Relaxed structures from a DFT study of W on Ge's site in Ge4SeS3 (P-1)

They can include metastable forms and reference structures, such as a clean host or a free molecule. Learned potentials proposed many of the starting structures, and made any amorphous part.

A periodic cell (Ge31S24Se8W, net moment 2 μB), relaxed in HSE06:
64
Lattice="2.3529 -11.3034 -0.0003 -11.5463 -0.0593 -0.0006 -3.515 2.8268 -10.6645" pbc="T T T"
Ge -6.691 -7.185 -9.621
Ge -4.721 -4.791 -9.587
Ge -12.497 -7.463 -9.495
Ge -8.046 -1.794 -9.455
Ge -2.254 -1.796 -9.476
Ge -5.673 0.913 -9.471
Ge -10.27 -4.633 -9.377
Ge -11.424 1.034 -9.443
S -3.378 -7.893 -9.224
S -9.103 -7.842 -9.198
S -4.628 -2.292 -9.215
S -12.641 -5.06 -9.091
S -7.053 -4.895 -9.103
S -10.409 -2.219 -9.098
S -13.823 0.586 -9.146
S -8.073 0.619 -9.133
S -4.039 -5.066 -7.309
Se -6.319 -7.77 -7.197
S -10.92 0.625 -7.085
S -5.131 0.593 -7.124
Se -0.541 -7.821 -6.998
S -9.79 -5.058 -7.028
Se -7.539 -2.116 -6.964
Se -1.775 -2.144 -6.972
Ge -9.557 -7.473 -6.82
Ge -3.856 -7.396 -6.824
Ge -1.688 -4.675 -6.784
Ge -4.997 -1.822 -6.844
Ge -8.557 1.003 -6.801
Ge -2.757 0.951 -6.81
Ge -7.442 -4.639 -6.688
Ge -10.798 -1.778 -6.75
Ge -5.365 -3.802 -3.962
Ge -7.762 -6.73 -3.948
Ge -11.123 -3.915 -3.946
Ge -8.844 -1.082 -3.941
Ge -10.04 -9.52 -3.821
Ge -3.917 -9.471 -3.756
Se -5.231 -6.345 -3.827
Ge -3.117 -0.998 -3.831
Ge -1.904 -6.948 -3.743
Se -10.962 -6.447 -3.656
S -8.748 -3.497 -3.672
S -2.997 -3.417 -3.653
Se -12.134 -0.748 -3.725
Se -6.32 -0.705 -3.661
S -7.661 -9.121 -3.641
S -1.714 -9.175 -2.859
S -4.756 -9.081 -1.567
S -8.069 -6.311 -1.594
S -5.827 -3.54 -1.606
S -0.056 -3.486 -1.604
S -9.268 -0.667 -1.599
S -2.426 -6.208 -1.541
S 1.185 -9.154 -1.412
S -3.444 -0.714 -1.416
Ge -7.094 -9.543 -1.304
Ge -4.811 -6.646 -1.329
Ge -8.212 -3.905 -1.328
Ge -2.474 -3.816 -1.321
Ge -11.621 -1.138 -1.267
Ge -10.428 -6.832 -1.171
Ge -5.793 -1.128 -1.179
W -0.997 -9.757 -0.525

A periodic cell (Ge31S24Se8W, charge -1, net moment 1 μB), relaxed in HSE06 with forces of up to 0.10 eV/Å left:
64
Lattice="2.3529 -11.3034 -0.0003 -11.5463 -0.0593 -0.0006 -3.515 2.8268 -10.6645" pbc="T T T"
Ge -6.608 -7.117 -9.676
Ge -4.74 -4.931 -9.685
Ge -12.487 -7.489 -9.478
Ge -2.268 -1.808 -9.458
Ge -5.633 0.879 -9.456
Ge -10.258 -4.653 -9.351
Ge -8.025 -1.794 -9.438
Ge -11.431 1.061 -9.437
S -3.352 -7.948 -9.25
S -9.125 -7.845 -9.183
S -4.604 -2.292 -9.208
S -12.624 -5.074 -9.071
S -7.055 -4.881 -9.084
S -10.392 -2.229 -9.09
S -13.823 0.587 -9.136
S -8.051 0.61 -9.124
S -4.025 -5.113 -7.331
Se -6.296 -7.764 -7.219
S -10.91 0.622 -7.084
S -5.112 0.573 -7.106
Se -0.547 -7.829 -6.979
S -9.779 -5.071 -7.004
Se -1.767 -2.153 -6.957
Se -7.516 -2.127 -6.955
Ge -4.96 -1.85 -6.866
Ge -9.555 -7.492 -6.827
Ge -3.829 -7.423 -6.845
Ge -1.71 -4.698 -6.77
Ge -10.787 -1.779 -6.752
Ge -2.747 0.943 -6.8
Ge -8.547 1.027 -6.804
Ge -7.421 -4.654 -6.681
Ge -5.38 -3.802 -3.964
Ge -7.774 -6.718 -3.937
Ge -11.142 -3.909 -3.94
Ge -8.847 -1.075 -3.94
Ge -10.058 -9.499 -3.794
Se -5.246 -6.344 -3.807
Ge -3.152 -0.978 -3.842
Ge -3.887 -9.46 -3.745
Ge -1.929 -6.954 -3.73
S -8.764 -3.49 -3.662
S -3.018 -3.394 -3.664
Se -12.159 -0.726 -3.724
Se -6.325 -0.702 -3.657
S -7.671 -9.109 -3.643
Se -10.984 -6.437 -3.64
S -1.691 -9.182 -2.826
S -4.763 -9.079 -1.571
S -8.08 -6.3 -1.582
S -2.453 -6.175 -1.551
S -5.833 -3.538 -1.606
S -0.077 -3.468 -1.603
S -9.283 -0.654 -1.604
S 1.209 -9.14 -1.381
S -3.434 -0.742 -1.419
Ge -7.097 -9.53 -1.305
Ge -4.819 -6.638 -1.315
Ge -8.213 -3.898 -1.315
Ge -2.502 -3.784 -1.321
Ge -11.641 -1.121 -1.271
Ge -10.446 -6.825 -1.153
Ge -5.781 -1.114 -1.179
W -0.959 -9.779 -0.491

A periodic cell (Ge31S24Se8W, charge -2), relaxed in HSE06:
64
Lattice="2.3529 -11.3034 -0.0003 -11.5463 -0.0593 -0.0006 -3.515 2.8268 -10.6645" pbc="T T T"
Ge -6.497 -7.123 -9.78
Ge -4.717 -4.996 -9.725
Ge -12.442 -7.524 -9.478
Ge -10.229 -4.672 -9.358
Ge -7.996 -1.798 -9.437
Ge -2.298 -1.779 -9.449
Ge -5.605 0.873 -9.443
Ge -11.456 1.083 -9.433
S -3.301 -7.938 -9.337
S -9.157 -7.87 -9.166
S -4.61 -2.205 -9.183
S -12.594 -5.095 -9.092
S -7.033 -4.895 -9.114
S -10.37 -2.243 -9.1
S -13.845 0.604 -9.116
S -8.03 0.601 -9.131
S -4.014 -5.129 -7.381
Se -6.269 -7.771 -7.27
S -10.901 0.613 -7.096
S -5.134 0.615 -7.078
Se -0.547 -7.822 -6.962
S -9.748 -5.087 -7.017
Se -1.751 -2.159 -6.967
Se -7.506 -2.135 -6.956
Ge -3.799 -7.463 -6.943
Ge -4.952 -1.817 -6.864
Ge -9.548 -7.522 -6.841
Ge -1.709 -4.71 -6.81
Ge -10.771 -1.786 -6.771
Ge -8.535 1.039 -6.818
Ge -2.765 0.956 -6.778
Ge -7.38 -4.676 -6.73
Ge -7.796 -6.699 -3.954
Ge -5.406 -3.789 -3.973
Ge -8.865 -1.059 -3.95
Ge -11.159 -3.901 -3.949
Ge -10.103 -9.456 -3.821
Ge -3.903 -9.441 -3.771
Se -5.264 -6.326 -3.828
Ge -3.191 -0.972 -3.847
S -7.715 -9.089 -3.673
Ge -1.944 -6.958 -3.736
S -8.786 -3.474 -3.665
S -3.044 -3.384 -3.67
Se -12.202 -0.697 -3.743
Se -11 -6.426 -3.633
Se -6.353 -0.682 -3.644
S -1.706 -9.18 -2.826
S -4.818 -9.051 -1.623
S -8.093 -6.292 -1.594
S -2.474 -6.167 -1.565
S -5.855 -3.532 -1.616
S -0.101 -3.444 -1.62
S -9.32 -0.628 -1.621
S 1.228 -9.154 -1.403
S -3.44 -0.774 -1.419
Ge -7.15 -9.501 -1.323
Ge -4.848 -6.625 -1.338
Ge -8.226 -3.894 -1.316
Ge -2.522 -3.775 -1.318
Ge -11.678 -1.091 -1.296
Ge -5.788 -1.092 -1.156
Ge 1.084 -6.785 -1.142
W -0.971 -9.804 -0.556

A periodic cell (Ge31S24Se8W, charge +4), relaxed in HSE06:
64
Lattice="2.3529 -11.3034 -0.0003 -11.5463 -0.0593 -0.0006 -3.515 2.8268 -10.6645" pbc="T T T"
Ge -1.127 -7.283 -9.441
Ge -8.125 -1.778 -9.377
Ge -2.254 -1.797 -9.4
Ge -5.774 1.048 -9.413
Ge -6.805 -7.418 -9.317
Ge -4.544 -4.682 -9.303
Ge -10.315 -4.555 -9.296
Ge -11.382 1.016 -9.344
S -3.427 -7.849 -9.152
S -9.191 -7.845 -9.09
S -4.643 -2.236 -9.148
S -13.797 0.574 -9.147
S -8.107 0.663 -9.074
S -12.73 -4.999 -9.008
S -6.924 -5.007 -8.984
S -10.494 -2.158 -9.015
S -5.154 0.609 -7.171
Se -0.55 -7.802 -7.076
S -9.827 -4.999 -6.988
S -4.019 -5.04 -6.975
S -10.935 0.645 -6.965
Se -6.343 -7.793 -6.863
Se -7.588 -2.112 -6.919
Ge -2.784 0.969 -6.857
Ge -3.828 -7.441 -6.753
Se -1.796 -2.129 -6.807
Ge -5.075 -1.774 -6.802
Ge -9.615 -7.394 -6.736
Ge -1.685 -4.668 -6.659
Ge -8.564 0.995 -6.702
Ge -7.459 -4.638 -6.626
Ge -10.785 -1.751 -6.643
Ge -2.864 -1.377 -4.266
S -1.864 -9.064 -4.204
Ge -1.89 -6.391 -4.078
Ge -4.33 -9.609 -3.965
Ge -11.082 -3.754 -3.953
Ge -8.969 -1.102 -3.966
Ge -9.88 -9.569 -3.94
Se -10.953 -6.282 -3.85
Ge -5.195 -3.956 -3.872
Ge -7.652 -6.86 -3.83
Se -6.434 -0.776 -3.834
Se -5.112 -6.487 -3.554
S -8.73 -3.467 -3.641
S -2.799 -3.651 -3.459
Se -12.132 -0.741 -3.528
S -7.619 -9.218 -3.294
W -1.686 -9.221 -2.033
S 0.601 -8.902 -1.654
S -3.791 -0.117 -1.687
S -4.02 -9.338 -1.555
S -2.041 -6.78 -1.643
S -5.807 -3.452 -1.572
S -8.173 -6.297 -1.545
S 0.091 -3.53 -1.48
S -9.222 -0.751 -1.49
Ge -6.056 -1.068 -1.357
Ge 0.981 -6.488 -1.338
Ge -8.2 -3.882 -1.287
Ge -4.429 -6.9 -1.125
Ge -2.166 -3.935 -0.976
Ge -11.537 -1.215 -0.983
Ge -7.06 -9.801 -0.861

A periodic cell (Ge31S24Se8W, charge +3, net moment 1 μB), relaxed in HSE06:
64
Lattice="2.3529 -11.3034 -0.0003 -11.5463 -0.0593 -0.0006 -3.515 2.8268 -10.6645" pbc="T T T"
Ge -1.137 -7.284 -9.457
Ge -8.103 -1.774 -9.378
Ge -2.255 -1.789 -9.41
Ge -5.776 1.048 -9.405
Ge -6.816 -7.43 -9.336
Ge -4.56 -4.68 -9.313
Ge -10.318 -4.578 -9.297
Ge -11.408 0.992 -9.348
S -9.19 -7.861 -9.093
S -3.439 -7.848 -9.133
S -4.646 -2.242 -9.141
S -13.832 0.58 -9.139
S -8.117 0.668 -9.061
S -12.74 -4.997 -9.005
S -6.938 -5.012 -8.989
S -10.471 -2.178 -9.024
Se -0.556 -7.798 -7.077
S -5.165 0.613 -7.148
S -9.821 -5.013 -6.981
S -4.031 -5.033 -6.989
S -10.946 0.635 -6.961
Se -6.349 -7.798 -6.875
Se -7.581 -2.119 -6.906
Ge -2.789 0.97 -6.85
Se -1.804 -2.116 -6.825
Ge -5.07 -1.77 -6.782
Ge -9.621 -7.408 -6.736
Ge -3.833 -7.436 -6.748
Ge -1.695 -4.645 -6.665
Ge -10.798 -1.761 -6.651
Ge -8.58 0.988 -6.697
Ge -7.452 -4.647 -6.631
S -1.831 -9.046 -4.192
Ge -1.88 -6.399 -4.073
Ge -2.92 -1.303 -4.149
Ge -4.323 -9.605 -3.966
Ge -8.935 -1.118 -3.965
Ge -9.885 -9.553 -3.896
Ge -5.207 -3.921 -3.859
Ge -11.059 -3.775 -3.942
Ge -7.663 -6.858 -3.835
Se -10.949 -6.298 -3.821
Se -6.424 -0.756 -3.783
Se -5.13 -6.46 -3.616
S -8.703 -3.487 -3.627
Se -12.114 -0.752 -3.599
S -2.808 -3.617 -3.462
S -7.587 -9.223 -3.318
W -1.67 -9.188 -2.026
S -2.107 -6.752 -1.654
S -3.75 -0.166 -1.703
S -4.051 -9.273 -1.586
S 0.672 -8.956 -1.624
S -5.773 -3.46 -1.562
S -8.147 -6.32 -1.542
S 0.09 -3.512 -1.486
S -9.249 -0.767 -1.501
Ge 1.001 -6.562 -1.305
Ge -8.159 -3.896 -1.271
Ge -5.979 -1.031 -1.283
Ge -4.506 -6.874 -1.18
Ge -11.593 -1.177 -1.077
Ge -2.166 -3.975 -1.008
Ge -7.018 -9.807 -0.909

A periodic cell (Ge31S24Se8W, charge +2, net moment 2 μB), relaxed in DD-RSH-CAM with forces of up to 0.12 eV/Å left:
64
Lattice="2.3529 -11.3034 -0.0003 -11.5463 -0.0593 -0.0006 -3.515 2.8268 -10.6645" pbc="T T T"
Ge -6.846 -7.247 -9.555
Ge -4.714 -4.662 -9.522
Ge -13.741 -1.867 -9.464
Ge -8.072 -1.781 -9.476
Ge -5.722 0.937 -9.505
Ge -12.579 -7.417 -9.447
Ge -10.296 -4.62 -9.384
Ge -11.399 0.98 -9.432
S -9.142 -7.853 -9.212
S -3.476 -7.864 -9.237
S -4.606 -2.304 -9.219
S -13.801 0.574 -9.164
S -12.67 -5.032 -9.057
S -7.033 -4.918 -9.098
S -10.43 -2.211 -9.096
S -8.104 0.633 -9.138
S -4.06 -5.015 -7.251
S -5.13 0.595 -7.153
Se -6.38 -7.773 -7.135
S -10.923 0.615 -7.062
Se -0.562 -7.814 -6.995
S -9.791 -5.059 -7.031
Se -7.546 -2.111 -6.976
Se -1.777 -2.123 -6.952
Ge -9.576 -7.452 -6.795
Ge -3.92 -7.344 -6.767
Ge -5.016 -1.804 -6.808
Ge -8.556 0.988 -6.781
Ge -2.766 0.952 -6.825
Ge -1.696 -4.652 -6.73
Ge -7.439 -4.63 -6.668
Ge -10.792 -1.789 -6.731
Ge -7.771 -6.732 -3.98
Ge -11.104 -3.928 -3.977
Ge -5.352 -3.799 -3.981
Ge -8.846 -1.097 -3.975
Ge -3.077 -1.031 -3.879
Ge -9.951 -9.626 -3.839
Ge -3.95 -9.502 -3.77
Se -5.237 -6.35 -3.825
S -7.624 -9.141 -3.674
Ge -1.912 -6.918 -3.745
Se -10.961 -6.482 -3.684
S -8.729 -3.507 -3.698
S -2.974 -3.44 -3.671
Se -12.084 -0.81 -3.728
Se -6.305 -0.715 -3.698
S -1.734 -9.172 -2.828
S -4.746 -9.103 -1.558
S -8.074 -6.294 -1.605
S -5.813 -3.509 -1.607
S -0.021 -3.541 -1.609
S -9.224 -0.689 -1.605
S -2.415 -6.209 -1.531
S 1.204 -9.146 -1.398
S -3.401 -0.709 -1.433
Ge -7.073 -9.573 -1.304
Ge -4.804 -6.655 -1.316
Ge -8.206 -3.871 -1.342
Ge -2.447 -3.818 -1.325
Ge -10.409 -6.692 -1.198
Ge -11.557 -1.202 -1.221
Ge -5.826 -1.12 -1.208
W -0.878 -9.754 -0.656

A periodic cell (Ge31S24Se8W, charge +1, net moment 3 μB), relaxed in DD-RSH-CAM:
64
Lattice="2.3529 -11.3034 -0.0003 -11.5463 -0.0593 -0.0006 -3.515 2.8268 -10.6645" pbc="T T T"
Ge -12.535 -7.43 -9.541
Ge -6.815 -7.235 -9.54
Ge -4.711 -4.671 -9.497
Ge -13.731 -1.881 -9.475
Ge -8.064 -1.777 -9.471
Ge -5.702 0.942 -9.5
Ge -10.29 -4.614 -9.391
Ge -11.38 0.967 -9.435
S -9.088 -7.862 -9.211
S -3.408 -7.867 -9.23
S -4.601 -2.314 -9.21
S -13.784 0.558 -9.164
S -12.659 -5.038 -9.085
S -7.032 -4.915 -9.063
S -10.425 -2.204 -9.092
S -8.089 0.634 -9.123
S -4.029 -5.043 -7.241
S -5.11 0.592 -7.15
Se -6.33 -7.777 -7.133
S -10.914 0.62 -7.062
Se -0.522 -7.827 -7.038
S -9.798 -5.053 -7.033
Se -7.54 -2.107 -6.967
Se -1.767 -2.14 -6.956
Ge -9.558 -7.456 -6.795
Ge -3.854 -7.389 -6.808
Ge -1.662 -4.672 -6.753
Ge -5.003 -1.805 -6.801
Ge -2.735 0.947 -6.825
Ge -8.544 0.985 -6.769
Ge -10.79 -1.783 -6.724
Ge -7.456 -4.625 -6.641
Ge -7.77 -6.736 -3.958
Ge -11.126 -3.908 -3.964
Ge -5.359 -3.805 -3.969
Ge -8.858 -1.081 -3.961
Ge -3.106 -1.019 -3.859
Ge -10.034 -9.534 -3.842
Ge -3.934 -9.47 -3.78
Ge -1.911 -6.94 -3.765
Se -5.238 -6.347 -3.815
Se -10.963 -6.453 -3.693
S -8.748 -3.497 -3.686
S -2.986 -3.438 -3.657
Se -12.129 -0.758 -3.72
Se -6.323 -0.705 -3.694
S -7.658 -9.125 -3.643
S -1.711 -9.187 -2.912
S -4.746 -9.098 -1.567
S -8.091 -6.305 -1.592
S -5.833 -3.52 -1.599
S -0.04 -3.506 -1.606
S -9.251 -0.674 -1.604
S -2.405 -6.226 -1.54
S 1.185 -9.148 -1.414
S -3.45 -0.729 -1.424
Ge -7.086 -9.553 -1.303
Ge -4.795 -6.661 -1.322
Ge -8.225 -3.89 -1.336
Ge -2.459 -3.831 -1.322
Ge -10.443 -6.77 -1.211
Ge -11.598 -1.16 -1.249
Ge -5.846 -1.123 -1.218
W -1 -9.764 -0.587

A periodic cell (Ge31S24Se8W, net moment 2 μB), relaxed in DD-RSH-CAM with forces of up to 0.12 eV/Å left:
64
Lattice="2.3529 -11.3034 -0.0003 -11.5463 -0.0593 -0.0006 -3.515 2.8268 -10.6645" pbc="T T T"
Ge -6.705 -7.187 -9.62
Ge -4.72 -4.779 -9.585
Ge -12.501 -7.463 -9.505
Ge -8.048 -1.792 -9.464
Ge -2.256 -1.797 -9.485
Ge -5.673 0.913 -9.477
Ge -10.269 -4.634 -9.381
Ge -11.423 1.035 -9.449
S -3.38 -7.894 -9.223
S -9.112 -7.841 -9.197
S -4.634 -2.285 -9.213
S -13.823 0.587 -9.153
S -12.642 -5.058 -9.094
S -7.057 -4.892 -9.102
S -10.412 -2.219 -9.101
S -8.076 0.623 -9.139
S -4.041 -5.063 -7.302
Se -6.326 -7.767 -7.188
S -10.921 0.625 -7.083
S -5.131 0.597 -7.121
Se -0.549 -7.819 -6.996
S -9.793 -5.059 -7.024
Se -7.542 -2.11 -6.963
Se -1.779 -2.141 -6.97
Ge -9.561 -7.474 -6.811
Ge -3.856 -7.396 -6.815
Ge -1.688 -4.676 -6.78
Ge -4.997 -1.818 -6.835
Ge -8.556 1.002 -6.798
Ge -2.755 0.951 -6.81
Ge -7.444 -4.637 -6.681
Ge -10.798 -1.778 -6.746
Ge -7.763 -6.728 -3.953
Ge -11.125 -3.914 -3.95
Ge -5.367 -3.802 -3.965
Ge -8.845 -1.081 -3.946
Ge -10.038 -9.521 -3.827
Ge -3.915 -9.471 -3.759
Se -5.227 -6.348 -3.831
Ge -3.116 -1.003 -3.841
Ge -1.903 -6.948 -3.747
Se -10.957 -6.45 -3.659
S -8.749 -3.497 -3.674
S -2.997 -3.423 -3.655
Se -12.128 -0.753 -3.728
Se -6.316 -0.708 -3.663
S -7.659 -9.119 -3.644
S -1.707 -9.18 -2.871
S -4.75 -9.082 -1.563
S -8.065 -6.31 -1.591
S -5.826 -3.542 -1.601
S -0.054 -3.488 -1.6
S -9.264 -0.667 -1.597
S -2.422 -6.213 -1.537
S 1.191 -9.155 -1.412
S -3.439 -0.718 -1.42
Ge -7.092 -9.542 -1.298
Ge -4.808 -6.645 -1.322
Ge -8.213 -3.903 -1.322
Ge -2.474 -3.818 -1.316
Ge -11.619 -1.139 -1.259
Ge -10.424 -6.832 -1.163
Ge -5.79 -1.13 -1.171
W -0.987 -9.765 -0.538

A periodic cell (Ge31S24Se8W, charge -1, net moment 1 μB), relaxed in DD-RSH-CAM with forces of up to 0.15 eV/Å left:
64
Lattice="2.3529 -11.3034 -0.0003 -11.5463 -0.0593 -0.0006 -3.515 2.8268 -10.6645" pbc="T T T"
Ge -6.625 -7.121 -9.676
Ge -4.738 -4.915 -9.68
Ge -12.494 -7.488 -9.489
Ge -2.268 -1.811 -9.467
Ge -5.633 0.879 -9.463
Ge -10.257 -4.652 -9.356
Ge -8.026 -1.793 -9.448
Ge -11.428 1.06 -9.444
S -3.357 -7.947 -9.251
S -9.13 -7.843 -9.184
S -4.608 -2.29 -9.208
S -12.625 -5.07 -9.073
S -7.056 -4.879 -9.084
S -10.395 -2.228 -9.094
S -13.823 0.587 -9.144
S -8.054 0.613 -9.129
S -4.027 -5.111 -7.326
Se -6.303 -7.761 -7.211
S -10.912 0.621 -7.084
S -5.113 0.573 -7.105
Se -0.551 -7.826 -6.977
S -9.781 -5.072 -7.001
Se -7.519 -2.12 -6.954
Se -1.77 -2.148 -6.954
Ge -4.958 -1.851 -6.859
Ge -9.556 -7.492 -6.82
Ge -3.829 -7.423 -6.838
Ge -1.71 -4.697 -6.766
Ge -2.746 0.942 -6.8
Ge -8.547 1.026 -6.801
Ge -7.422 -4.652 -6.674
Ge -10.785 -1.781 -6.748
Ge -5.381 -3.803 -3.966
Ge -7.775 -6.716 -3.941
Ge -11.145 -3.909 -3.943
Ge -8.849 -1.074 -3.946
Ge -3.154 -0.979 -3.853
Ge -10.058 -9.501 -3.797
Se -5.241 -6.349 -3.811
Ge -3.884 -9.461 -3.747
Ge -1.929 -6.953 -3.733
S -8.765 -3.49 -3.665
S -3.017 -3.396 -3.665
Se -12.155 -0.732 -3.727
Se -6.322 -0.708 -3.66
S -7.671 -9.108 -3.645
Se -10.978 -6.441 -3.643
S -1.683 -9.184 -2.834
S -4.757 -9.08 -1.567
S -8.077 -6.299 -1.579
S -5.832 -3.538 -1.602
S -0.075 -3.471 -1.599
S -9.279 -0.655 -1.602
S -2.449 -6.179 -1.546
S 1.209 -9.143 -1.379
S -3.426 -0.742 -1.423
Ge -7.096 -9.529 -1.299
Ge -4.817 -6.636 -1.308
Ge -8.215 -3.895 -1.31
Ge -2.503 -3.785 -1.316
Ge -11.638 -1.122 -1.264
Ge -5.775 -1.114 -1.171
Ge -10.443 -6.826 -1.146
W -0.957 -9.784 -0.5

A periodic cell (Ge31S24Se8W, charge -2), relaxed in DD-RSH-CAM with forces of up to 0.14 eV/Å left:
64
Lattice="2.3529 -11.3034 -0.0003 -11.5463 -0.0593 -0.0006 -3.515 2.8268 -10.6645" pbc="T T T"
Ge -6.518 -7.126 -9.775
Ge -4.717 -4.977 -9.719
Ge -12.445 -7.523 -9.488
Ge -2.296 -1.783 -9.458
Ge -10.228 -4.672 -9.363
Ge -7.998 -1.796 -9.448
Ge -5.606 0.873 -9.448
Ge -11.452 1.081 -9.441
S -3.305 -7.934 -9.34
S -9.155 -7.866 -9.17
S -4.612 -2.208 -9.186
S -12.594 -5.092 -9.095
S -7.037 -4.892 -9.115
S -10.374 -2.241 -9.103
S -13.844 0.604 -9.123
S -8.034 0.604 -9.136
S -4.015 -5.127 -7.377
Se -6.274 -7.767 -7.263
S -10.902 0.614 -7.095
S -5.134 0.613 -7.078
Se -0.548 -7.82 -6.963
S -9.75 -5.087 -7.014
Se -1.754 -2.155 -6.963
Se -7.509 -2.13 -6.957
Ge -3.797 -7.464 -6.939
Ge -4.95 -1.821 -6.858
Ge -9.545 -7.523 -6.835
Ge -1.708 -4.709 -6.806
Ge -10.769 -1.787 -6.765
Ge -8.535 1.035 -6.815
Ge -2.764 0.953 -6.776
Ge -7.381 -4.674 -6.722
Ge -7.798 -6.697 -3.957
Ge -11.161 -3.9 -3.953
Ge -5.407 -3.789 -3.975
Ge -8.867 -1.059 -3.956
Ge -3.191 -0.973 -3.857
Ge -10.106 -9.457 -3.826
Ge -3.901 -9.44 -3.772
Se -5.261 -6.33 -3.831
S -7.717 -9.088 -3.674
Ge -1.945 -6.961 -3.736
S -8.786 -3.475 -3.669
S -3.044 -3.386 -3.67
Se -12.197 -0.701 -3.745
Se -10.996 -6.431 -3.635
Se -6.349 -0.686 -3.646
S -1.699 -9.185 -2.83
S -4.815 -9.053 -1.619
S -8.09 -6.292 -1.59
S -2.47 -6.169 -1.559
S -5.854 -3.534 -1.612
S -0.098 -3.447 -1.616
S -9.316 -0.629 -1.619
S 1.223 -9.16 -1.401
S -3.434 -0.768 -1.421
Ge -7.152 -9.5 -1.317
Ge -4.847 -6.623 -1.333
Ge -8.228 -3.892 -1.312
Ge -2.523 -3.773 -1.312
Ge -11.674 -1.092 -1.289
Ge 1.087 -6.789 -1.135
Ge -5.782 -1.093 -1.149
W -0.974 -9.805 -0.561

A periodic cell (Ge31S24Se8W, charge +4), relaxed in DD-RSH-CAM:
64
Lattice="2.3529 -11.3034 -0.0003 -11.5463 -0.0593 -0.0006 -3.515 2.8268 -10.6645" pbc="T T T"
Ge -1.133 -7.285 -9.451
Ge -8.131 -1.78 -9.389
Ge -2.252 -1.799 -9.415
Ge -11.379 1.016 -9.352
Ge -5.772 1.05 -9.419
Ge -6.808 -7.417 -9.323
Ge -4.543 -4.683 -9.31
Ge -10.312 -4.554 -9.303
S -3.434 -7.846 -9.155
S -4.644 -2.237 -9.151
S -9.194 -7.844 -9.092
S -13.793 0.574 -9.148
S -8.107 0.662 -9.08
S -12.729 -4.999 -9.011
S -6.925 -5.005 -8.984
S -10.5 -2.158 -9.019
S -5.15 0.609 -7.171
Se -0.553 -7.804 -7.077
S -9.828 -4.998 -6.989
S -4.018 -5.038 -6.976
S -10.932 0.644 -6.964
Se -6.349 -7.79 -6.861
Se -7.591 -2.109 -6.923
Ge -2.781 0.965 -6.85
Se -1.799 -2.127 -6.808
Ge -5.073 -1.775 -6.799
Ge -9.616 -7.394 -6.73
Ge -3.829 -7.441 -6.75
Ge -1.684 -4.668 -6.655
Ge -8.561 0.994 -6.699
Ge -7.459 -4.638 -6.618
Ge -10.784 -1.753 -6.638
Ge -2.872 -1.372 -4.263
S -1.866 -9.056 -4.196
Ge -1.894 -6.39 -4.086
Ge -4.328 -9.605 -3.964
Ge -11.085 -3.754 -3.953
Ge -8.971 -1.099 -3.971
Ge -9.883 -9.564 -3.938
Se -10.951 -6.285 -3.855
Ge -5.196 -3.954 -3.872
Ge -7.653 -6.859 -3.836
Se -6.433 -0.779 -3.837
S -8.731 -3.467 -3.643
Se -5.111 -6.488 -3.549
S -2.801 -3.651 -3.46
Se -12.134 -0.74 -3.518
S -7.617 -9.215 -3.297
W -1.688 -9.22 -2.024
S -3.785 -0.123 -1.689
S 0.607 -8.908 -1.649
S -2.038 -6.778 -1.647
S -5.805 -3.453 -1.566
S -4.018 -9.346 -1.549
S -8.173 -6.299 -1.546
S 0.092 -3.534 -1.474
S -9.219 -0.747 -1.49
Ge -6.045 -1.065 -1.355
Ge 0.979 -6.499 -1.338
Ge -8.199 -3.882 -1.285
Ge -4.419 -6.907 -1.112
Ge -2.172 -3.934 -0.969
Ge -11.532 -1.217 -0.971
Ge -7.056 -9.794 -0.858

A periodic cell (Ge31S24Se8W, charge +3, net moment 1 μB), relaxed in DD-RSH-CAM:
64
Lattice="2.3529 -11.3034 -0.0003 -11.5463 -0.0593 -0.0006 -3.515 2.8268 -10.6645" pbc="T T T"
Ge -1.143 -7.285 -9.468
Ge -8.106 -1.776 -9.39
Ge -2.256 -1.79 -9.427
Ge -11.406 0.989 -9.356
Ge -5.774 1.048 -9.41
Ge -6.819 -7.431 -9.345
Ge -4.561 -4.682 -9.322
Ge -10.315 -4.579 -9.303
S -9.194 -7.861 -9.095
S -3.446 -7.847 -9.137
S -4.648 -2.244 -9.146
S -13.831 0.579 -9.142
S -8.117 0.669 -9.067
S -12.74 -4.996 -9.006
S -6.941 -5.011 -8.99
S -10.476 -2.177 -9.028
Se -0.559 -7.801 -7.08
S -5.163 0.612 -7.148
S -9.822 -5.013 -6.98
S -4.033 -5.031 -6.991
S -10.943 0.635 -6.958
Se -6.354 -7.796 -6.875
Se -7.584 -2.116 -6.908
Se -1.806 -2.114 -6.826
Ge -5.069 -1.771 -6.778
Ge -2.787 0.965 -6.845
Ge -9.62 -7.409 -6.73
Ge -3.834 -7.435 -6.745
Ge -1.698 -4.646 -6.661
Ge -8.577 0.988 -6.694
Ge -7.452 -4.648 -6.624
Ge -10.796 -1.763 -6.645
S -1.829 -9.039 -4.182
Ge -2.925 -1.302 -4.152
Ge -1.885 -6.399 -4.082
Ge -4.316 -9.6 -3.968
Ge -8.935 -1.114 -3.97
Ge -9.887 -9.55 -3.894
Ge -5.208 -3.918 -3.86
Ge -11.062 -3.775 -3.943
Ge -7.665 -6.858 -3.841
Se -10.948 -6.302 -3.824
Se -6.421 -0.757 -3.785
Se -5.13 -6.461 -3.614
S -8.704 -3.486 -3.628
Se -12.114 -0.752 -3.593
S -2.809 -3.619 -3.463
S -7.585 -9.221 -3.319
W -1.668 -9.189 -2.014
S -2.106 -6.748 -1.659
S -3.744 -0.172 -1.706
S -4.05 -9.278 -1.583
S 0.68 -8.96 -1.618
S -5.773 -3.46 -1.557
S -8.147 -6.321 -1.541
S 0.091 -3.514 -1.48
S -9.244 -0.764 -1.499
Ge 0.999 -6.567 -1.302
Ge -8.161 -3.894 -1.267
Ge -5.972 -1.027 -1.277
Ge -4.5 -6.878 -1.17
Ge -11.587 -1.179 -1.066
Ge -2.171 -3.973 -0.998
Ge -7.016 -9.801 -0.901
